First-principles data

Task: estimate the RPBE//rev-vdW-DF2 result for the elementary step Ru(acac)(CO)* → Ru(CO)* + acac* over Ru(0001) (acac: acetylacetonate) (remark: this method puts whole depositions too far uphill).
Answer: energy change of the surface reaction, each species adsorbed on its own 0.92 eV